Computed values

Calculations on the (11-20) trigonal BaLaPd2Ga2 surface (space group P-3m1) (6.8-Å-thick slab) with BEEF-vdW yield a work function of 3.22 eV.
Calculations on the (11-20) trigonal MgScCu2Ga2 surface (space group P-3m1) (8.5-Å-thick slab) with r²SCAN+D3(BJ) yield a density of states within about 0.2 eV of the Fermi level of 0.454 states/eV per atom.
With r²SCAN+D3(BJ)+SOC, we obtain for a substitutional zinc impurity at the silver site (Zn_Ag) in cubic YAg2Al (space group Fm-3m) (1 out of 32) (remark: doubtful) a substitution energy of -0.32 eV.
Calculations on a substitutional antimony impurity at the silicon site (Sb_Si) in orthorhombic LuPd2Si (space group Pnma) (1 out of 8) with GGA-PBEsol yield a density of states within about 0.4 eV of the Fermi level of 0.390 states/eV per atom.